First-principles data

Calculations on a rutile-type TiO2–GeO2 superlattice with (101) interfaces (3 and 1 cation planes in turn, stress-free) with DFT-PBEsol (remark: not checked against measurements) yield an energy with respect to 0.75 rutile TiO2 + 0.25 rutile GeO2 of 49.9 meV per formula unit.